- clean Cu(111), reaction Ru(C6H6)(chd) → C12H13Ru* + H* (by C-H scission; Ru(C6H6)(chd) = (benzene)(1,3-cyclohexadiene)ruthenium) at a full inhibitor layer of butanethiol (bound by BuSH → C4H9S* + ½ H2; 6.1 per nm²), 1.48 nm² cell, gas at 10 Pa: transition-state theory on rev-vdW-DF2//r2SCAN+rVV10 (remark: not checked against measurements; a surface atom is drawn up, over an unknown barrier; from a constrained structure, not a true saddle; with estimated vibrations) Arrhenius activation energy of the reaction from the adsorbed state (250 °C) 4.37 eV, log10 of the rate constant of the reaction from the adsorbed state in s⁻¹ (250 °C) -28.6, log10 of the reaction probability per collision (250 °C) -44.3
- amorphous SiO₂ with 4.1 OH/nm², reaction O-H* + MoO2Cl2 → O-MoO2Cl* + HCl at a full inhibitor layer of phenol (bound by phenol + OH* → C6H5O* + H2O; 4.1 per nm²), less one molecule per cell,, 1.45 nm² cell, gas at 10 Pa: transition-state theory on r2SCAN+rVV10 (remark: not checked against measurements; one patch of a glass that a learned potential made; the slab has a lower form; with estimated vibrations) Arrhenius activation energy of the reaction from the adsorbed state (400 °C) 1.41 eV, log10 of the prefactor of the reaction from the adsorbed state in s⁻¹ (400 °C) 11.7, log10 of the rate constant of the reaction from the adsorbed state in s⁻¹ (400 °C) 1.1, log10 of the reverse rate constant in s⁻¹ (400 °C) 11.7, log10 of the reaction probability per collision (400 °C) -12.0
- amorphous MoO₃ with 4.1 OH/nm² (model of the native oxide on Mo), reaction C6H11* + H2 → C6H12 + H* at a full inhibitor layer of 3-hexyne (bound by hexyne + H* → C6H11*; 2.7 per nm²), 1.46 nm² cell, gas at 10 Pa: transition-state theory on r2SCAN+rVV10 (remark: this method missed its lab check on layers' densities and losses; one patch of a glass that a learned potential made) Arrhenius activation energy of the reaction from the adsorbed state (250 °C) 1.75 eV, log10 of the prefactor of the reaction from the adsorbed state in s⁻¹ (250 °C) 12.3, log10 of the rate constant of the reaction from the adsorbed state in s⁻¹ (250 °C) -4.6, log10 of the reaction probability per collision (250 °C) -18.0
- clean Pt(111), reaction Ru(acac)2(CO)2 → C12H13O6Ru* + H* (by C-H scission; Ru(acac)2(CO)2 = bis(acetylacetonato)dicarbonylruthenium), 1.67 nm² cell, gas at 10 Pa: transition-state theory on rev-vdW-DF2//r2SCAN+rVV10 (remark: this method missed its lab check on sticking probabilities; the adsorbed molecule has a nearly broken bond) Arrhenius activation energy of the reaction from the adsorbed state (250 °C) 0.72 eV, log10 of the rate constant of the reaction from the adsorbed state in s⁻¹ (250 °C) 5.7
- Cl/Si(100)-(2×1) at one Cl per dimer atom, reaction Ru(tmm)(CO)3 → Ru(tmm)(CO)2* + CO (Ru(tmm)(CO)3 = tricarbonyl(trimethylenemethane)ruthenium), 1.18 nm² cell, gas at 10 Pa: transition-state theory on rev-vdW-DF2//r2SCAN+rVV10 (remark: this method missed its lab check on sticking probabilities) Arrhenius activation energy of the reaction from the adsorbed state (250 °C) 1.83 eV, log10 of the rate constant of the reaction from the adsorbed state in s⁻¹ (250 °C) -3.7, log10 of the reverse rate constant in s⁻¹ (250 °C) 8.2, log10 of the reaction probability per collision (250 °C) -18.5
- Ru(0001), with a quarter layer of O in hcp hollows (2×2), reaction Ru(tmm)(CO)3 → C7H5O3Ru* + H* (by C-H scission, on the surface's metal atoms; Ru(tmm)(CO)3 = tricarbonyl(trimethylenemethane)ruthenium) at a full inhibitor layer of aniline (bound by aniline → C6H6N* + ½ H2; 4.0 per nm²), 1.76 nm² cell, gas at 10 Pa: transition-state theory on rev-vdW-DF2//r2SCAN+rVV10 (remark: not checked against measurements; an unconfirmed saddle; includes a rearrangement of the surface; the inhibitors move aside, over an unknown barrier; with estimated vibrations) Arrhenius activation energy of the reaction from the adsorbed state (250 °C) 1.79 eV, log10 of the rate constant of the reaction from the adsorbed state in s⁻¹ (250 °C) -6.3, log10 of the reverse rate constant in s⁻¹ (250 °C) 12.3, log10 of the reaction probability per collision (250 °C) -21.5
- clean TiN (100) facet, reaction [C8H17O3P]H* + MoO2Cl2 → [C8H17O3P]MoOCl2(OH)* at a full inhibitor layer of octylphosphonic acid (bound by OctPO3H2 → PC8H18O3* + ½ H2; 5.0 per nm²), less one molecule per cell,, 1.78 nm² cell, gas at 10 Pa: transition-state theory on r2SCAN+rVV10 (remark: not checked against measurements; a higher saddle may lie on the way; from a constrained structure, not a true saddle; its electronic state is in doubt; the top may be a constrained point on the way into the layer; with estimated vibrations) Arrhenius activation energy of the reaction from the adsorbed state (400 °C) 0.57 eV, log10 of the prefactor of the reaction from the adsorbed state in s⁻¹ (400 °C) 12.0, log10 of the rate constant of the reaction from the adsorbed state in s⁻¹ (400 °C) 7.7, log10 of the reverse rate constant in s⁻¹ (400 °C) 0.9, log10 of the forward rate per site in s⁻¹, ignoring the reverse reaction (400 °C) 0.6
- 4H-SiC(0001) with 1 ML of OH (one atop each surface Si), reaction O-H* + Hf(OtBu)4 → O-Hf(OtBu)3* + tBuOH (Hf(OtBu)4 = tetrakis(tert-butoxo)hafnium), 1.80 nm² cell, gas at 10 Pa: transition-state theory on rev-vdW-DF2//r2SCAN+rVV10 (remark: this method missed its lab check on sticking probabilities; on the hexagonally stacked one of this polytype's two terraces) Arrhenius activation energy of the reaction from the adsorbed state (250 °C) 0.60 eV, log10 of the rate constant of the reaction from the adsorbed state in s⁻¹ (250 °C) 2.6, log10 of the reverse rate constant in s⁻¹ (250 °C) 4.5, log10 of the reaction probability per collision (250 °C) -10.9
- hydroxyl-covered (1̄11) face of monoclinic-phase HfO₂ with 2.3 singly coordinated and 2.3 bridging OH species per nm², reaction Mo(CO)6 → MoC6O6* (in which the surface's O-H bond parts), 1.31 nm² cell, gas at 10 Pa: transition-state theory on ωB97M-V//r2SCAN+rVV10 (remark: r2SCAN+rVV10 missed its lab check on sticking probabilities) Arrhenius activation energy of the reaction from the adsorbed state (250 °C) 0.77 eV, log10 of the rate constant of the reaction from the adsorbed state in s⁻¹ (250 °C) 4.3, log10 of the reverse rate constant in s⁻¹ (250 °C) 5.9, log10 of the forward rate per site in s⁻¹, ignoring the reverse reaction (250 °C) -0.9
- hydroxylated (1̄11) surface of monoclinic ZrO₂, with 4.5 bridging OH groups per nm², reaction Mo(cht)(CO)3 → Mo(cht)(CO)2* + CO (Mo(cht)(CO)3 = tricarbonyl(cycloheptatriene)molybdenum), 1.33 nm² cell, gas at 10 Pa: transition-state theory on optB88-vdW//r2SCAN+rVV10 (remark: r2SCAN+rVV10 missed its lab check on sticking probabilities; a lower, reacted state exists; includes a rearrangement of the surface; the saddle may be that of another motion; with estimated vibrations) Arrhenius activation energy of the reaction from the adsorbed state (250 °C) 1.84 eV, log10 of the rate constant of the reaction from the adsorbed state in s⁻¹ (250 °C) -5.1
- p(2×2) asymmetric-dimer structure of clean Ge(100), reaction Si3H8 → SiH(SiH3)2* + H*, 1.28 nm² cell, gas at 10 Pa: transition-state theory on rev-vdW-DF2//r2SCAN+rVV10 (remark: this method missed its lab check on sticking probabilities; a lower path may exist) Arrhenius activation energy of the reaction from the adsorbed state (250 °C) 0.47 eV, log10 of the rate constant of the reaction from the adsorbed state in s⁻¹ (250 °C) 8.7, log10 of the reverse rate constant in s⁻¹ (250 °C) -2.4, log10 of the reaction probability per collision (250 °C) -4.5
- bare WC(0001), W termination, reaction RuCp2 → C10H9Ru* + H* (by C-H scission; RuCp2 = bis(cyclopentadienyl)ruthenium), 0.88 nm² cell, gas at 10 Pa: transition-state theory on rev-vdW-DF2//r2SCAN+rVV10 (remark: this method missed its lab check on sticking probabilities; a lower, reacted state exists; the adsorbed molecule has a nearly broken bond; the saddle may be that of another motion) Arrhenius activation energy of the reaction from the adsorbed state (250 °C) 0.40 eV, log10 of the rate constant of the reaction from the adsorbed state in s⁻¹ (250 °C) 9.1
- bare W(110), reaction Ta(NtBu)(NMe2)3 → C10H26N4Ta* + H* (by C-H scission; Ta(NtBu)(NMe2)3 = (tert-butylimido)tris(dimethylamido)tantalum) at a full inhibitor layer of aniline (bound by aniline → C6H6N* + ½ H2; 2.7 per nm²), 1.48 nm² cell, gas at 10 Pa: transition-state theory on optB88-vdW//r2SCAN+rVV10 (remark: not checked against measurements; an unconfirmed saddle; the inhibitors move aside, over an unknown barrier; with estimated vibrations) Arrhenius activation energy of the reaction from the adsorbed state (250 °C) 1.03 eV, log10 of the rate constant of the reaction from the adsorbed state in s⁻¹ (250 °C) -0.8, log10 of the reaction probability per collision (250 °C) -10.2
- hydroxylated hexagonal La₂O₃(0001) (10.0 OH/nm²), reaction O-H* + HfCp(NMe2)3 → O-Hf(C5H5)(NMe2)2* + HNMe2 (HfCp(NMe2)3 = (cyclopentadienyl)tris(dimethylamido)hafnium), 1.20 nm² cell, gas at 10 Pa: transition-state theory on HSE06-D3(BJ)//r2SCAN+rVV10 (remark: r2SCAN+rVV10 missed its lab check on sticking probabilities; includes a rearrangement of the surface; the slab has a lower form; the surface has many forms, and lower ones may exist) Arrhenius activation energy of the reaction from the adsorbed state (250 °C) 0.24 eV, log10 of the rate constant of the reaction from the adsorbed state in s⁻¹ (250 °C) 11.2
- hydroxylated wurtzite ZnO(0001) (5.6 bridging OH/nm²), reaction Ru(EtCp)2 → Ru(EtCp)* + EtCp* (Ru(EtCp)2 = bis(ethylcyclopentadienyl)ruthenium), 1.08 nm² cell, gas at 10 Pa: transition-state theory on r2SCAN+rVV10 (remark: this method missed its lab check on sticking probabilities; crowded by its periodic images; the polar slab has an unscreened field; the saddle covers only part of the step) Arrhenius activation energy of the reaction from the adsorbed state (250 °C) 1.54 eV, log10 of the prefactor of the reaction from the adsorbed state in s⁻¹ (250 °C) 13.0, log10 of the rate constant of the reaction from the adsorbed state in s⁻¹ (250 °C) -1.8, log10 of the reverse rate constant in s⁻¹ (250 °C) 2.0, log10 of the forward rate per site in s⁻¹, ignoring the reverse reaction (250 °C) -5.1
- clean NiAl (110) facet, reaction Ru(EtCp)2 → C14H17Ru* + H* (by C-H scission; Ru(EtCp)2 = bis(ethylcyclopentadienyl)ruthenium) at a full inhibitor layer of aniline (bound by aniline → C6H6N* + ½ H2; 4.3 per nm²), less one molecule per cell,, 0.92 nm² cell, gas at 10 Pa: transition-state theory on r2SCAN+rVV10 (remark: not checked against measurements; crowded by its periodic images; with estimated vibrations) Arrhenius activation energy of the reaction from the adsorbed state (250 °C) 1.84 eV, log10 of the prefactor of the reaction from the adsorbed state in s⁻¹ (250 °C) 14.0, log10 of the rate constant of the reaction from the adsorbed state in s⁻¹ (250 °C) -3.7
- hydroxylated rutile SnO2(110), with 4.7 terminal OH and 4.7 bridging OH per nm², reaction O-H* + HfCl4 → O-HfCl3* + HCl, 1.29 nm² cell, gas at 10 Pa: transition-state theory on r2SCAN+rVV10 (remark: this method missed its lab check on sticking probabilities; sensitive to the slab's thickness) Arrhenius activation energy of the reaction from the adsorbed state (250 °C) 0.81 eV, log10 of the prefactor of the reaction from the adsorbed state in s⁻¹ (250 °C) 11.9, log10 of the rate constant of the reaction from the adsorbed state in s⁻¹ (250 °C) 4.1, log10 of the reverse rate constant in s⁻¹ (250 °C) 10.2, log10 of the reaction probability per collision (250 °C) 0.0
- amorphous Al₂O₃ bearing 7.2 fluorine atoms per square nanometer, reaction RuCp2 → Ru(C5H5)* + C5H5* (RuCp2 = bis(cyclopentadienyl)ruthenium), 1.11 nm² cell, gas at 10 Pa: transition-state theory on optB88-vdW//r2SCAN+rVV10 (remark: r2SCAN+rVV10 missed its lab check on sticking probabilities; a lower path may exist; a structure isn't fully relaxed; one patch of a glass that a learned potential made; the slab has a lower form) Arrhenius activation energy of the reaction from the adsorbed state (250 °C) 3.03 eV, log10 of the rate constant of the reaction from the adsorbed state in s⁻¹ (250 °C) -16.9, log10 of the reverse rate constant in s⁻¹ (250 °C) 9.0, log10 of the forward rate per site in s⁻¹, ignoring the reverse reaction (250 °C) -20.1
- Si0.5Ge0.5(100)-(2×1), with one H on each dimer atom, reaction Si-H* + PH2(tBu) → Si-PH(tBu)* + H2 (PH2(tBu) = (tert-butyl)phosphine), 1.22 nm² cell, gas at 10 Pa: transition-state theory on rev-vdW-DF2//r2SCAN+rVV10 (remark: this method missed its lab check on sticking probabilities; one random arrangement of the alloy; with estimated vibrations) Arrhenius activation energy of the reaction from the adsorbed state (250 °C) 1.67 eV, log10 of the rate constant of the reaction from the adsorbed state in s⁻¹ (250 °C) -4.1, log10 of the reverse rate constant in s⁻¹ (250 °C) -1.0, log10 of the reaction probability per collision (250 °C) -18.0
- clean Mo(110), reaction [C8H18O3P]* + Mo(CO)6 → [C8H18O3P]Mo(CO)5* + CO at a full inhibitor layer of octylphosphonic acid (bound by OctPO3H2 → PC8H18O3* + ½ H2; 5.9 per nm²), 1.54 nm² cell, gas at 10 Pa: transition-state theory on optB88-vdW//r2SCAN+rVV10 (remark: not checked against measurements; from a constrained structure, not a true saddle; with estimated vibrations) Arrhenius activation energy of the reaction from the adsorbed state (250 °C) 12.06 eV, log10 of the rate constant of the reaction from the adsorbed state in s⁻¹ (250 °C) -107.2, log10 of the reaction probability per collision (250 °C) -120.0
- clean distorted cubic-phase TaN(100), reaction HfCp(NMe2)3 → Hf(C5H5)(NMe2)2* + NMe2* (HfCp(NMe2)3 = (cyclopentadienyl)tris(dimethylamido)hafnium), 1.54 nm² cell, gas at 10 Pa: transition-state theory on r2SCAN+rVV10 (remark: this method missed its lab check on sticking probabilities; a structure isn't fully relaxed; includes a rearrangement of the surface; the ideal slab's distortion is peculiar to this cell) Arrhenius activation energy of the reaction from the adsorbed state (250 °C) 0.56 eV, log10 of the prefactor of the reaction from the adsorbed state in s⁻¹ (250 °C) 13.3, log10 of the rate constant of the reaction from the adsorbed state in s⁻¹ (250 °C) 7.9
- clean TiC (100) facet, reaction RuCp2 → C10H9Ru* + H* (by C-H scission; RuCp2 = bis(cyclopentadienyl)ruthenium), 1.21 nm² cell, gas at 10 Pa: transition-state theory on rev-vdW-DF2//r2SCAN+rVV10 (remark: this method missed its lab check on sticking probabilities) Arrhenius activation energy of the reaction from the adsorbed state (250 °C) 0.82 eV, log10 of the rate constant of the reaction from the adsorbed state in s⁻¹ (250 °C) 4.3, log10 of the reverse rate constant in s⁻¹ (250 °C) -1.7, log10 of the forward rate per site in s⁻¹, ignoring the reverse reaction (250 °C) -2.9
- NH₂/NH-terminated amorphous Si₃N₄ (4.3 NH₂/nm², 4.3 NH/nm²), reaction N-H* + Cu(dmap)2 → N-Cu(dmap)* + Hdmap (Cu(dmap)2 = bis(1-dimethylamino-2-propoxo)copper), 2.33 nm² cell, gas at 10 Pa: transition-state theory on ωB97M-V//r2SCAN+rVV10 (remark: r2SCAN+rVV10 missed its lab check on sticking probabilities; its edge-sharing tetrahedra may be unusually reactive; one patch of a glass that a learned potential made; the slab has a lower form) Arrhenius activation energy of the reaction from the adsorbed state (250 °C) 0.66 eV, log10 of the rate constant of the reaction from the adsorbed state in s⁻¹ (250 °C) 5.3, log10 of the reverse rate constant in s⁻¹ (250 °C) 10.7, log10 of the reaction probability per collision (250 °C) -0.9
- Cu2O(100) with 5.6 bridging OH per nm² (a model of copper's native oxide), carrying the product of Ru(C6H6)(chd) → C12H13Ru* + H* (by C-H scission, and then H2O leaves to the gas, taking the surface's OH with it), reaction Ru(chd)(C6H5)* + H2 → Ru(C6H5)(H2)* + chd (with the co-reactant's H-H bond parted), 1.43 nm² cell, gas at 10 Pa: transition-state theory on optB88-vdW//r2SCAN+rVV10 (remark: not checked against measurements; a higher saddle may lie on the way; a lower path may exist; an unconfirmed saddle; the precursor's own reaction is doubtful; the saddle may be that of another motion; with estimated vibrations) Arrhenius activation energy of the reaction from the adsorbed state (250 °C) 1.15 eV, log10 of the rate constant of the reaction from the adsorbed state in s⁻¹ (250 °C) 1.1, log10 of the reverse rate constant in s⁻¹ (250 °C) 6.9, log10 of the reaction probability per collision (250 °C) -11.8